DFT results

* (2×2) phase of fcc-site O on Ir(111) at 1/4 ML coverage, O atom (bonded to H and C, and to Ir of the surface; donating an H bond to O) of intact adsorbed EtOH, adsorbed at a surface density of 0.98 × 10¹⁴ per cm²: r²SCAN on r²SCAN+rVV10 geometries Bader charge of O (ground state) -1.15 e, Bader charge of O (with the core hole, counting its charge) -0.77 e, adsorbate's gain of Bader electrons with the core hole (which overstates the charge transfer) 0.33
* amorphous InGaZnO4 with 6.9 OH groups/nm², surface O atom (bonded to H and Ga, and to Mo of the adsorbate; 0.4 Å below the adsorbate-free surface's top heavy atom) beside the adsorbed product of the step O-H* + MoO2Cl2 → O-MoO2Cl* + HCl, adsorbed at a surface density of 0.86 × 10¹⁴ per cm²: r²SCAN on r²SCAN+rVV10 geometries (remark: one small patch, and a learned potential made the glass; the surface is metastable, as it has a lower form; the product may have lower forms) Bader charge of O (ground state) -1.29 e, Bader charge of O (with the core hole, counting its charge) -0.98 e
* B4 ZnO, complex formed by a Zn monovacancy and Si at the Zn position, charge 0, atom: O with 3 Zn at 1.88 to 1.89 Å, 2.1 Å from the defect: r2SCAN meta-GGA Bader charge of O (ground state) -1.24 e, change in the Bader charge of O (from the perfect crystal) 0.03 e
* dehydrated amorphous SiO2 with strained, exposed Si sites and 1.4 free OH/nm², O atom (in C5H13AlO; bonded to C and Al, and to Si of the surface) of reacted AlMe2(OiPr) (inserted into a surface Si-O bond), adsorbed at a surface density of 0.69 × 10¹⁴ per cm²: r²SCAN on r²SCAN+rVV10 geometries (remark: one small patch, and a learned potential made the glass; the surface is metastable, as it has a lower form; other products may be lower) Bader charge of O (ground state) -1.43 e, Bader charge of O (with the core hole, counting its charge) -0.84 e, adsorbate's gain of Bader electrons with the core hole (which overstates the charge transfer) 0.16